Computed values

When the neutral Inᵢ defect in InYAl₂N₄ in P3m1 (biaxially strained by +3% in the (0001) plane (ordered-cell indices), supercell of 32 atoms) is calculated with GGA-PBEsol (remark: doubtful: the moment doesn't fit the electron count, so bands are partly filled on this k-mesh), the computed E_gap (HOMO-LUMO) is 0.000 eV. When the (001) facet of Ti₂AlO₅ in Cmcm (film thickness 4.8 Å) is calculated with GGA-PBEsol, the work function is 3.48 eV. When the (001) facet of LaAs₂ (lanthanum diarsenide) in P2₁/c (film thickness 5.1 Å) is calculated with HISS+SOC, the EA is 3.05 eV. We ran r²SCAN+rVV10 on Sr₄PbSe₅ in I4/m and found that its electron band mass is 0.26 m0. We ran GGA-PBEsol on Y₃Cu₂Al in P4/mmm and found that its single-crystal elastic constant C33 is 107.4 GPa, its single-crystal elastic constant C44 is 42.41 GPa, its ν (Hill average) is 0.291, its longitudinal acoustic velocity (polycrystalline average) is 4.675 km s⁻¹, its transverse elastic wave velocity in the polycrystal is 2.538 km s⁻¹ and its Debye temperature from elastic constants is 305.6 K. When the (10-10) surface of La3RhPt2Sn3 in P-62m (13.1 Å film) is calculated with r²SCAN, the computed bandgap is 0.00 eV. We ran LDA on the neutral V_S defect (site 3 of 4) in W₂S₂SeTe in P3m1 (vs. pure elements, 36 atoms/cell) (remark: doubtful: it includes the strain energy of another functional's geometry) and found that its energy of formation is 3.97 eV. We ran r²SCAN on the Ge_C defect in rocksalt tantalum(IV) carbide in Fm3̄m (1 out of 27) and found that its lattice parameter a is 4.494 angstrom, its ⟨d⟩ from the doped site to its 6 NNs is 2.440 angstrom and its volume change per atom is 2.109 %. We ran r²SCAN+D3(BJ)-ATM on the Ru_Cu defect in stannite-type CZGeS (1 out of 8) and found that its total spin moment per cell is 3 μ_B and its maximum local spin moment is 1.762 μ_B. When the neutral Y_Ag defect in YPdAuAg in I4̄m2 (32 atoms per supercell) is calculated with r²SCAN+SOC, the average DOS within approximately ±0.4 eV of the Fermi level is 0.452 states/eV per atom. When the (001) facet of LaAgZn₂ in Pnma (film thickness 5.1 Å) is calculated with HSE, the work function is 2.86 eV. We ran GGA-PBEsol on the Zr_Hf defect (site 3 of 4) in Hf₄TaNb₃N₈ in Pm (1 out of 8) and found that its substitutional energy is -0.07 eV. We ran GGA-PBEsol on the (112̄0) facet of SrRuGe₃ in P6₃/mmc (film thickness 9.2 Å) and found that its work function is 4.14 eV. We ran HSE on the (010) surface of Mn2Ta2O7 in C2/m (8.9 Å film) (remark: not the ground state) and found that its maximum local spin moment is 4.377 μ_B. We ran r²SCAN+rVV10 on the (001) facet of LaCrS₃ in Pnma (film thickness 13.0 Å) and found that its E_vac − E_VBM is 4.84 eV. When Sb substituting for Si in Sc2Rh5B2Si in P4/mbm (1 in 4) is calculated with HSE, the substitutional energy is 0.98 eV. We ran vdW-DF on the (0001) facet of Sm-type elemental lithium (film thickness 22.3 Å) and found that its average DOS within approximately ±0.2 eV of the Fermi level is 0.492 states/eV per atom. We ran WC on the (101̄0) facet of SrNiCu₂ in R3̄m (film thickness 7.1 Å) and found that its work function is 3.05 eV. When the (110) surface of Ag2GeTe3 in Cmc21 (19.8 Å film) is calculated with HISS, the EA is 4.40 eV. We ran r²SCAN+SOC on the (100) facet of Zr₄Ag₃ in I4/mmm (film thickness 8.4 Å) and found that its work function is 3.38 eV. When the As_Si defect in Co₂AlSi₂ in P3̄m1 (1 out of 18) is calculated with r²SCAN, the substitutional energy is 1.04 eV. We ran rev-vdW-DF2 on TaW₃Se₈ in Pmm2 and found that its E_form is -0.61 eV/atom. When the Ge_Zn defect in wurtzite zinc monoselenide (1 out of 18) is calculated with HSE, the computed largest energy gap near the Fermi level is 1.442 eV and the computed E_gap (HOMO-LUMO) is 1.442 eV. Experiment gives undoped ZnSe (wurtzite, P63mc) a band gap of 2.8 eV (0 K, direct). We ran MACE-MPA-0 (machine-learned potential) on ScZrTiAl in P4/nmm and found that its E_form is -0.22 eV/atom. When Tl₂SeSO₄F₂ in Pm is calculated with EV93 (remark: doubtful), the hole effective mass m_h* harmonically averaged over directions is 2.369 m0. We ran HSE on the (110) facet of Ti₂Ru₅Al₃ in P2/m (film thickness 11.1 Å) and found that its average DOS within approximately ±0.2 eV of the Fermi level is 0.309 states/eV per atom. When SrMgSe₂ in R3̄m is calculated with LDA, the computed direct gap E_g,dir is 2.046 eV. When the (010) facet of ordered RbCl₀.₂I₀.₈ in Immm (film thickness 10.8 Å) is calculated with HSE, the computed bandgap is 4.78 eV. When PrAlO3 in R-3c is calculated with HISS, the magnetization M is 0.40 μB/atom. We ran HSE on a neutral Zn-on-Cd antisite in CdZn3Te4 in P1 (32-atom cell) and found that its computed largest energy gap near the Fermi level is 1.940 eV and its computed E_gap (HOMO-LUMO) is 1.940 eV. When MoP₂ (molybdenum diphosphide) in Cmc2₁ is calculated with MS-PBEl, the average DOS within approximately ±0.4 eV of the Fermi level is 0.161 states/eV per atom. We ran r²SCAN+SOC on the neutral V_Pd defect (12-fold site) in MgPd₇Sb₂As₂ in C2/m (vs. pure elements, 48 atoms/cell) (remark: doubtful: it includes the strain energy of another functional's geometry) and found that its energy of formation is 1.55 eV.